## amorphous SiO2 with 4.1 OH per nm², reaction O-Si(nPr)Cl2* + H2O → O-Si(nPr)Cl(OH)* + HCl (co-reactant's ligand exchange; following O-H* + Si(nPr)Cl3 → O-Si(nPr)Cl2* + HCl; the grafted Si is bonded to one O of the surface), 1.45 nm² cell
transition-state theory on rev-vdW-DF2//r²SCAN+rVV10 results
remark: r2SCAN+rVV10 missed its lab check on barriers; a lower path may exist; one patch of a glass that a learned potential made
log10 k (s⁻¹) for barrier crossing from the adsorbed state, 300 °C: 4.7
log10 k (s⁻¹) for barrier crossing from the adsorbed state, 400 °C: 5.7